{"compound": "alpha-Ti", "space_group": "P63/mmc", "system": "+1.5% uniaxial strain along [1-100]", "method": "PET-OMAD-S (machine-learned potential)", "wavenumber of the lowest-lying optical phonon at the Brillouin zone centre (negative if imaginary) [cm⁻¹]": 114.4}
{"compound": "AuLa", "space_group": "#63", "method": "r²SCAN", "wavenumber of the lowest-lying optical phonon at the Brillouin zone centre (negative if imaginary) [cm⁻¹]": 60.21}